Calculated properties

Formula & Theory & Remark & Energy of the defect at the boundary minus that of the same defect in bulk RuAl [eV] \\
\hline
diffusion of the pair of substitutional Cu and a vacancy on Ru sites along the Σ5 (310)[001] symmetric tilt grain boundary in CsCl-type RuAl & r2SCAN meta-GGA & not checked against measurements; may depend on the cell's width & -0.73 \\